formula, space group, system, theory, remark, result
ordered In0.6Ga0.4As0.2Sb0.8, R3m, -, GGA-PBEsol, -, formation energy -0.09 eV per atom
NaBaScWO6, F-43m, -, r2SCAN meta-GGA, doubtful, electron effective mass 0.64 electron masses
BaMg2As2O8, R-3, -, GGA-PBEsol, -, bulk modulus 62 GPa
ordered Sc0.5Ga0.5N, P3m1, "ε_[1-100] = -3%, uniaxial", r2SCAN meta-GGA, -, lowest optical phonon at the zone centre (negative if imaginary) 142.9 cm⁻¹